First-principles data

formula  case  theory  remark  result
CH2OH adsorbed on Al-terminated Al3Ti(110)  -  RPBE//rev-vdW-DF2  the same calculation in rev-vdW-DF2 missed its lab check  formation energy relative to CH$_4$(g), H$_2$O(g) and H$_2$(g) 1.57 eV
adsorbed Si$_2$ on Al-terminated θ-CuAl$_2$(001)  -  rev-vdW-DF2  some starts fell apart, so it may be short-lived  total net Bader charge summed over the adsorbate atoms -2.00 e; ΔΦ upon adsorption (1 adsorbate per 1.46 nm²) 0.33 eV; highest harmonic wavenumber of the adsorbate 315 cm-1
amorphous WO3 with 4.1 OH per nm² (a model of tungsten's native oxide)  Hf(NO3)4 adsorbed, 1.46 nm² cell  transition-state theory on optB88-vdW//r2SCAN+rVV10  not checked against measurements; one patch of a glass that a learned potential made  Arrhenius activation energy E$_a$,des for desorption of the intact molecule, T = 250 °C 1.43 eV; log10 of the rate coefficient for molecular desorption in s⁻¹ at 150 °C 2.5; log10 of the rate coefficient for molecular desorption in s⁻¹ at 250 °C 5.8; log10 of the rate coefficient for molecular desorption in s⁻¹ at 350 °C 8.0; log10 of the rate coefficient for molecular desorption in s⁻¹ at 450 °C 9.6
subsurface oxygen occupying an interstitial position in Si-terminated tetragonal MoSi$_2$(112)  O coverage 4.8 atoms/nm² (4 per cell), most weakly bound atom at its most stable site 2.15–4.3 Å below the surface, the rest staying adsorbed  RPBE on rescaled rev-vdW-DF2 geometries  the same calculation in rev-vdW-DF2 missed its lab check on pure metals; a host atom moved far off its site  relative energy vs. surface O 3.67 eV